At the ωB97M-V//r2SCAN+rVV10 level, the reaction SiH2(g) → SiH2* (addition to dangling bonds; the Si atom bridges the two sites) at two neighbouring atoms of a step's edge (bare C and bare C) on otherwise H-terminated 4H-SiC(0001) with bilayer steps (lateral cell area of 2.62 nm²) (remark: not checked against measurements; a structure isn't fully relaxed) shows a reaction energy (from the separated reactants to the product) of -4.32 eV.

At the optB88-vdW//rev-vdW-DF2 level, the reaction SiBr2I* → SiBr2* + I* on Si-terminated C49-TiSi2(021) (axes a < c < b) (remark: not checked against measurements; the surface itself rearranges; a bond is so stretched that an adsorbate may be little more than its pieces) shows a reaction energy (each species adsorbed separately) of -0.60 eV.

At the r2SCAN+rVV10//rev-vdW-DF2 level, the Langmuir–Hinshelwood step Al(CH$_3$CH(CH$_2$)CH$_3$)* + H* → Al* + CH$_3$CH(CH$_3$)CH$_3$* on Al$_3$Sc(111) (Al/Sc termination) (remark: this method puts whole depositions too far uphill) shows a reaction energy (each species adsorbed separately) of 0.21 eV.

According to optB88-vdW//rev-vdW-DF2, C6* chain scission to CCCCC* and C* over Al-terminated Al$_3$Ti(110) (chain-C6: a chain of bare carbon atoms) (remark: not checked against measurements) has a reaction energy (each species adsorbed separately) of 0.26 eV.

According to rev-vdW-DF2//r2SCAN+rVV10, the reaction O-SiH2(NEt2)* + H → O-SiH2(NEtCHMe)* + H2 (hydrogen abstraction by a radical; following O-H* + SiH2(NEt2)2 → O-SiH2(NEt2)* + HNEt2; the grafted Si is bonded to one O of the surface) on α-cristobalite SiO$_2$(101) surface with 4.9 single silanol groups/nm² (lateral cell size 1.63 nm²) (remark: not checked against measurements) has a reaction energy (from the separated reactants to the separated products) of -0.58 eV, a reaction energy (from the separated reactants to the adsorbed products, before desorption) of -0.64 eV and a desorption energy of the gaseous product of 0.05 eV.

According to r2SCAN+rVV10//rev-vdW-DF2, the reaction AlF* + H* → Al* + HF* on Al-terminated γ-TiAl(110) (remark: this method puts whole depositions too far uphill; the slab's lower magnetic state isn't used) has a reaction energy (each species adsorbed separately) of 2.83 eV.

According to RPBE//rev-vdW-DF2, conversion of the ring substituent C(CH)(CH$_2$) to C(C)(CH$_2$) in adsorbed cyclo[C(C(CH)(CH$_2$))CH(O)CHC(C)CHCH], with release of H* onto Ru(0001) (remark: not checked against measurements) has a reaction energy (each species adsorbed separately) of -0.17 eV.

At the rev-vdW-DF2 level, PF$_2$_ad → PF_ad + F_ad on IrSi (011) (Si-terminated, axes b < a < c) (remark: not checked against measurements) shows a reaction energy (each species adsorbed separately) of -0.94 eV.

According to RPBE//rev-vdW-DF2, the surface reaction H$_2$(ads) + Br(ads) → HBr(ads) + H(ads) on Mo(110) bearing 3.6 preadsorbed Br per nm² (lateral cell area: 1.12 nm²) (remark: not checked against measurements) has a reaction energy (each species adsorbed separately) of 1.32 eV.

According to r2SCAN+rVV10//rev-vdW-DF2, *AlH$_2$Cl → *AlHCl + *H over W(110) (remark: this method puts whole depositions too far uphill) has a reaction energy (each species adsorbed separately) of -0.23 eV.

At the HSE06-D3(BJ)//r2SCAN+rVV10 level, the reaction HfCl4 → HfCl3* + Cl* at a full inhibitor layer of acetic acid (bound by AcOH + OH* → C2H3O2* + H2O; 6.7 per nm²), less one molecule per cell, on amorphous HfO$_2$ surface with an OH density of 6.7 nm⁻² (slab cell with a surface area of 1.19 nm²) (remark: not checked against measurements; one patch of a glass that a learned potential made) shows a reaction energy (from the separated reactants to the adsorbed products) of -0.54 eV.

According to optB88-vdW//rev-vdW-DF2, decomposition of surface-bound SiH$_2$Cl$_2$ to SiH$_2$Cl* and Cl* on Ru/Si-terminated CsCl-type RuSi (110) (remark: not checked against measurements) has a reaction energy (each species adsorbed separately) of 0.24 eV.

At the optB88-vdW//rev-vdW-DF2 level, the reaction Ir(acac)2* → Ir(acac)* + acac* on Al/Ir-terminated IrAl(110) (acac: acetylacetonate) (remark: this method puts whole depositions too far uphill) shows a reaction energy (each species adsorbed separately) of -0.25 eV.

According to optB88-vdW//rev-vdW-DF2, the reaction SiCH₃* + H* → CH₄* + Si* on Ni/Si-terminated NiSi(111) (remark: not checked against measurements) has a reaction energy (each species adsorbed separately) of 0.63 eV.

At the optB88-vdW//rev-vdW-DF2 level, dissociation of adsorbed SiH$_3$Br into SiH$_2$Br* and H* on Si-terminated t-MoSi$_2$(112) (tetragonal) (remark: not checked against measurements) shows a reaction energy (each species adsorbed separately) of -1.09 eV.

According to rev-vdW-DF2//r2SCAN+rVV10, the reaction N-H* + RuCp2 → N-Ru(C5H5)* + CpH (RuCp2 = bis(cyclopentadienyl)ruthenium) on AlN(0001) with a mixed 3:1 NH$_2$:NH$_3$ termination, one group on every top Al atom (slab cell with a surface area of 1.00 nm²) (remark: not checked against measurements; the polar slab has an unscreened field) has a reaction energy (from the separated reactants to the separated products) of 1.21 eV.

According to r2SCAN+rVV10, the reaction Ru(EtCp)(dmpd) → Ru(EtCp)* + dmpd* (Ru(EtCp)(dmpd) = (2,4-dimethylpentadienyl)(ethylcyclopentadienyl)ruthenium) on pristine Cu(111) (slab cell with a surface area of 0.88 nm²) (remark: not checked against measurements) has a reaction energy (from the separated reactants to the adsorbed products, with the surface annealed) of -0.26 eV.

At the rev-vdW-DF2 level, *Ir(CH$_2$CHCH$_2$)$_2$ → *Ir(CH$_2$CHCH$_2$)(CH$_2$CCH$_2$) + *H over Ir(111) (remark: this method puts whole depositions too far uphill) shows a reaction energy (each species adsorbed separately) of -0.28 eV.

At the RPBE//rev-vdW-DF2 level, the elementary step SiClN(CH$_3$)$_2$* → SiN(CH$_3$)$_2$* + Cl* at the Co/Si-terminated (100) surface of CoSi (remark: not checked against measurements) shows a reaction energy (each species adsorbed separately) of 0.37 eV.

At the optB88-vdW//rev-vdW-DF2 level, the reaction CHCHC* → CHC* + CH* on Al-terminated RuAl(100) (remark: not checked against measurements) shows a reaction energy (each species adsorbed separately) of 1.08 eV.

At the rev-vdW-DF2 on r2SCAN+rVV10 geometries level, the reaction Si-OH + HCl → Si-Cl + H2O of one molecule with one Si-OH bond in amorphous SiO$_2$ (OH/Si = 1/6, modeled as Si$_{36}$O$_{75}$H$_6$) (at a representative 1.62 Å Si–O bond, with the attacked Si coordinated by 4 O, and the leaving O by 1 H and 1 Si at 115° to that bond) (remark: the same calculation in r2SCAN+rVV10 missed its lab check on reaction energies; the glass is a bond-switching model) shows a reaction energy (from the free gas and the empty glass, with the by-product removed to the gas, negative if favourable) of 0.30 eV.

According to optB88-vdW//rev-vdW-DF2, the reaction Ni(CH3N(CH3)CH2CHN(CH3)CH3)Cl2* → NiCl2* + CH3N(CH3)CH2CHN(CH3)CH3* on Ni-terminated δ-Ni2Si(100) (axes b < a < c) (remark: this method puts whole depositions too far uphill) has a reaction energy (each species adsorbed separately) of -0.36 eV.

At the r2SCAN+rVV10 level, the etch step (*Ge)2SiCl2 → the surface without it + SiCl2(g) (SiCl2 leaving; once the site has reacted with 1 Cl2; Ge in place of two of the site's Si neighbours) on silicon (100)-(2×1) with a single chlorine on each dimer atom (A = 1.18 nm² per surface cell) (remark: not checked against measurements; includes the strain of a crowded layer) shows a reaction energy (to the adsorbed products, before desorption) of 0.91 eV.

At the RPBE//r2SCAN+rVV10 level, the reaction SiH2* → SiH* + H* (decomposition of an adsorbed fragment; the group's H moves to a surface Ge atom that is bonded to its site) bridging neighbouring atoms of two dimers in one row (Ge and Sn) on otherwise uncovered germanium (001) surface with 2×1 periodicity (lateral cell area of 2.56 nm²) (remark: not checked against measurements; other bonds change too; the initial surface has a lower form; the surface rearranged as it relaxed) shows a reaction energy of 0.72 eV.

According to optB88-vdW//r2SCAN+rVV10, the reaction MoCl5 → MoCl4* + Cl* at a full inhibitor layer of (dimethylamino)trimethylsilane (bound by SiMe3(NMe2) → SiC5H14N* + ½ H2; 2.0 per nm²) on bare Co(0001) (1.47 nm² cell) (remark: not checked against measurements; the inhibitors move aside, over an unknown barrier) has a reaction energy (from the separated reactants to the adsorbed products) of -3.85 eV.

According to r2SCAN+rVV10//rev-vdW-DF2, the reaction Al(CH2CHCH2)(N(CH3)2)2* → Al(CH2CHCH2)(N(CH3)2)* + N(CH3)2* on Al/Co-terminated CoAl(110) (remark: this method puts whole depositions too far uphill; the program warned about an electronic state; the slab's lower magnetic state isn't used) has a reaction energy (each species adsorbed separately) of -0.08 eV.

According to optB88-vdW//r2SCAN+rVV10, the reaction O-H* + MoCl5 → O-MoCl4* + HCl at a full inhibitor layer of hexanethiol (bound by HexSH + OH* → C6H13S* + H2O; 4.5 per nm²) on amorphous Al2O3 with 7.2 OH per nm² (1.11 nm² cell) (remark: not checked against measurements; one patch of a glass that a learned potential made; the slab has a lower form) has a reaction energy (from the separated reactants to the separated products) of 0.34 eV.

According to rev-vdW-DF2, the reaction Al(iPr-amd)I* → AlI* + iPr-amd* on Al-terminated θ-CuAl2(001) (iPr-amd: N,N'-diisopropylacetamidinate) (remark: this method puts whole depositions too far uphill) has a reaction energy (each species adsorbed separately) of 0.10 eV.

According to r2SCAN+rVV10//rev-vdW-DF2, splitting of chemisorbed C$_2$H$_2$ into adsorbed CHC and a hydrogen adatom on Si-terminated Mo$_5$Si$_3$(110) (remark: not checked against measurements) has a reaction energy (each species adsorbed separately) of 0.51 eV.

At the RPBE//rev-vdW-DF2 level, CHNH$_2$* dissociation to CHNH* + H* over Si-terminated HfSi(210) (lattice constants b < c < a) (remark: not checked against measurements) shows a reaction energy (each species adsorbed separately) of 0.33 eV.

At the rev-vdW-DF2 level, cyclo[C(CHCH$_3$)CHCHCHCH]* → CH$_3$CHC(CH)CHCHCH* on the Si-terminated (111) slab of CoSi$_2$ (remark: not checked against measurements) shows a reaction energy (each species adsorbed separately) of 0.14 eV.

According to RPBE//rev-vdW-DF2, C$_2$H$_2$* → 2 CH* on the Si-terminated PtSi(011) surface (b < a < c) (remark: not checked against measurements; the surface itself rearranges) has a reaction energy (each species adsorbed separately) of 2.06 eV.